Calculated properties

| Compound | Symmetry | Theory | Remark | ΔHf [eV/atom] |
|---|---|---|---|---|
| ZrTaW4 | P63mc, hexagonal | BLYP | doubtful: it includes the strain energy of another functional's geometry | -0.03 |
| ordered Ta1.25Nb0.75C | Cm, monoclinic | vdW-DF3-opt2 | doubtful: it includes the strain energy of another functional's geometry | -0.62 |
| CaAlGaB2O7 | R3c, rhombohedral | BEEF-vdW | doubtful: it includes the strain energy of another functional's geometry | -2.66 |
| SnBiSe3 | P21/m | r2SCAN+D3(BJ)+SOC | doubtful: it includes the strain energy of another functional's geometry | -0.33 |
| VB3 | C2/m, monoclinic | DFT (PBEsol) | - | -0.57 |
| MnFe2Ga | Immm, orthorhombic | HSE06 hybrid DFT | doubtful: it includes the strain energy of another functional's geometry | 0.18 |
| LaSc3I4Br4 | Cm, monoclinic | rVV10 | - | -1.66 |
| In6Bi2SbSe3 | C2/m, monoclinic | BEEF-vdW | - | -0.19 |
| Hf5Mn4Ga | P4/mmm | BLYP | doubtful: it includes the strain energy of another functional's geometry | -0.17 |
| YZnNiGe2 | I-4m2, tetragonal | SevenNet-l3i5 (machine-learned potential) | - | -0.55 |
| RuCuZn2 | R-3m, rhombohedral | r2SCAN+D3(BJ) | doubtful: it includes the strain energy of another functional's geometry | 0.00 |
| Ag2Cu3Al2 | C2/m, monoclinic | r2SCAN meta-GGA | - | -0.11 |